{"compound": "AlIr2Cu21", "space_group": "P2/m, #10", "method": "PET-OMat-S (machine-learned potential)", "lowest optical phonon at the zone centre (negative if imaginary) [cm⁻¹]": 46.34}
{"compound": "U2N2Te", "space_group": "I4/mmm, #139", "system": "under +1.8% shear between [100] and [001]", "method": "LDA", "density of states within about 0.2 eV of the Fermi level [states/eV per atom]": 1.699, "spin polarisation near the Fermi level [%]": 94.23, "largest spin moment on one atom [μB]": 1.453}
{"compound": "Hg6Zn4Se2TeS7", "space_group": "Pm, #6", "system": "cell parameters taken from Cd6Zn4Se2TeS7", "method": "HSE06", "theoretical smallest direct gap [eV]": 0.251}
{"compound": "V2Pd", "space_group": "Fmmm, #69", "method": "r²SCAN", "density of states within about 0.4 eV of the Fermi level [states/eV per atom]": 1.002}
{"compound": "BaCoCu2", "space_group": "R-3m, #166", "method": "HISS", "remark": "doubtful: the cell isn't fully relaxed", "volume [Å³/atom]": 23}
{"compound": "Au5SnAs2", "space_group": "Immm, #71", "method": "optB86b-vdW", "remark": "doubtful: it includes the strain energy of another functional's geometry", "formation energy [eV/atom]": 0.1}
{"compound": "hcp Ta", "space_group": "P63/mmc", "method": "r²SCAN", "remark": "doubtful", "mean Fermi velocity [10⁵ m/s]": 4.649}
{"compound": "Ta8Ge", "space_group": "I4/mmm, #139", "system": "cell parameters taken from Ta8In", "method": "PET-OMat-S (machine-learned potential)", "elastic constant C44 [GPa]": 63.19, "Poisson's ratio (Hill average)": 0.379}